Task: estimate the GAM result for Ga1 Ir3 Y2 (#194).
Answer: DOS within ~0.4 eV of EF 0.648 states/eV per atom

Q: What does HISS give for a sheet of BiSBr (P21/m) (5 layers)?
A: The conduction band minimum below the vacuum level is 4.83 eV.

Q: What does HSE give for the (010) surface of TaNi4Ga (C2/m) (7.8 Å film)?
A: The vacuum work function is 4.60 eV.

Task: estimate the HSE result for B2 CaPd.
Answer: DOS within ~0.2 eV of EF 0.308 states/eV per atom

Q: What does LDA give for a neutral vanadium vacancy (Vac_V) (9-fold site) in Te2 V3 (#139) (periodic cell with 25 atoms)?
A: The DOS within ~0.4 eV of EF is 0.812 states/eV per atom.

Task: estimate the r²SCAN result for the (110) Au1 Ta3 surface (#123) (7.1 Å thick layer).
Answer: DOS within ~0.2 eV of EF 0.956 states/eV per atom

Q: What does LDA give for Ru at the Ag position (RuAg) in 2H-AgAlO2 (substitution level 1/8) (remark: doubtful: the moment doesn't fit the electron count, so bands are partly filled on this k-mesh)?
A: The total spin moment ms of the cell is 2.783 Bohr magnetons and the largest local magnetic moment (spin contribution) is 1.559 Bohr magnetons.

Task: estimate the r²SCAN result for Zr at the Y position (ZrY) in Au1 In8 Y2 (#65) (substitution level 1/6).
Answer: DOS within ~0.4 eV of EF 0.411 states/eV per atom

Task: estimate the HSE result for the (101) Al1 Rh5 surface (#123) (10.6 Å thick layer) (remark: doubtful: it includes the strain energy of another functional's geometry).
Answer: γ_surf 2.31 J/m²

Task: estimate the evGW0@r²SCAN result for Au2 Ge2 Rh2 S3 Se5 (#8).
Answer: calculated E_gap 0.84 eV

Q: What does HSE give for Mn3Ge (P63/mmc)?
A: The DOS within ~0.4 eV of EF is 0.511 states/eV per atom, the spin polarization ratio near the Fermi energy is -54.86 % and the largest local magnetic moment (spin contribution) is 4.265 Bohr magnetons.
When it is measured, the ordered moment is 2.4 μB (D0_19, for Mn, 77 K, composition Mn3.4Ge).

Q: What does r²SCAN give for Ti2FeIr2PdZnGa (I212121)?
A: The E_f is -0.64 eV/atom.

Q: What does r²SCAN+D4 give for the (11-20) Al1 B1 In1 P3 surface (#156) (3.7 Å thick layer)?
A: The conduction band minimum below the vacuum level is 3.97 eV.

Q: What does MS0 give for the (101) Ni2 Y1 Zn4 surface (#139) (11.7 Å thick layer)?
A: The DOS within ~0.2 eV of EF is 0.580 states/eV per atom.

Task: estimate the AM05 result for Pb at the Ge position (PbGe) in Ge1 La1 Pt1 Si1 (#11) (substitution level 1/8).
Answer: DOS within ~0.4 eV of EF 0.368 states/eV per atom

Q: What does PET-MAD-S 1.6 (machine-learned potential) give for Ca1 Mg5 Se6 (#157)?
A: The B0 is 45 GPa.

Q: What does PBE0 give for W at the Nb position (WNb) in Eu1 K1 Na1 Nb1 O5 (#129) (substitution level 1/4)?
A: The calculated electronic gap between occupied and empty levels is 0.721 eV, the total spin moment ms of the cell is 25 Bohr magnetons and the largest local magnetic moment (spin contribution) is 6.225 Bohr magnetons.

Q: What does EAM (force field) give for ordered W2.5Mo0.5Al (#115)?
A: The mean atomic volume is 16.7 Å³ per atom.

Q: What does r²SCAN give for Hf at the Sr position (HfSr) (7-fold site) in Cu1 Sr1 (#62) (substitution level 1/16) (remark: doubtful: the result may have an error that comes from the set-up or the analysis)?
A: The ⟨dNN⟩ (dopant site, 7-fold coordination) is 2.935 Å.

Q: What does r²SCAN give for Cu4 In3 Te8 Tl1 (#5) (remark: doubtful: it includes the strain energy of another functional's geometry)?
A: The ΔE_mix vs. I-42d CuInTe2 and I-42d CuTlTe2 is 0.768 meV per atom.

Task: estimate the rev-vdW-DF2 result for Cl7 F1 Ge2 Sn1 (#8).
Answer: mean atomic volume 25.7 Å³ per atom

Q: What does r²SCAN give for a 2D sheet of ordered ZrS1.75Se0.25?
A: The valence band maximum below the vacuum level is 6.66 eV.

Q: What does HSE give for Cd1 Pb3 Se3 Te1 (#99)?
A: The calculated E_gap is 0.30 eV.

Q: What does LDA give for Sn substituting for Mg (12-fold site) in Mg2Si (Pnma) (1 in 16)?
A: The DOS within ~0.4 eV of EF is 0.237 states/eV per atom.